DFT results

Nb1 O6 Rb1 W1 (Imma, orthorhombic)
functional: DFT-r2SCAN
average partial charge on rubidium by Bader partitioning: 0.93 e
average partial charge on niobium by Bader partitioning: 2.93 e
average partial charge on tungsten by Bader partitioning: 3.20 e
average partial charge on oxygen by Bader partitioning: -1.18 e

CuAgZnAl (P4mm)
functional: DFT-r2SCAN
color coordinate L*: 85
CIELAB red-green coordinate a*: 0.00
b* value: -2
CIELAB chroma C*: 2

Al2 Ca1 N4 Si1 (Pmn21, orthorhombic)
functional: DFT-r2SCAN
energy above the convex hull: 91 meV per atom
cohesive energy: 5.60 eV/atom
density: 3.23 g/cm3

LiCe2Ag3S6 (C2/m)
functional: DFT-r2SCAN
electron mass parallel to the b-axis: 18 m0